| compound | symmetry | case | functional | result |
|---|---|---|---|---|
| Co3Al2Si | P4/mmm | (110) surface, 3.9 Å film | PBEsol+DMFT | max. long-lived d moment (PM state) 0.797 μ_B; maximum equal-time d-shell moment 1.487 μ_B; quasiparticle mass enhancement 2.569 |
| triclinic FH4MnO5P | P-1, #2 | V_H[0] center (site 2 of 4), cell size N_atoms = 24 | PBEsol+DMFT | max. long-lived d moment (PM state) 4.863 μ_B; maximum equal-time d-shell moment 4.877 μ_B |